Computed values

C2H5 adsorbed on Ru(0001) precovered with 11.8 F per nm², 1.02 nm² cell by rev-vdW-DF2 (remark: the layer rearranges into a higher form than its reference, and a lower one may exist) -> shortest C–Ru bond length between adsorbate and surface 2.20 Å, shortest H–Ru bond length between adsorbate and surface 1.94 Å, max. C-H bond length (adsorbate) 1.15 Å, C–C bond distance in the adsorbate 1.53 Å
acac adsorbed on Al/Ru-terminated RuAl(110), acac: acetylacetonate by rev-vdW-DF2 -> shortest C–Ru bond length between adsorbate and surface 2.12 Å, shortest O–Al bond length between adsorbate and surface 1.85 Å, shortest O–Ru bond length between adsorbate and surface 2.17 Å, longest C-C bond length in the adsorbate 1.51 Å, max. C-O bond length (adsorbate) 1.40 Å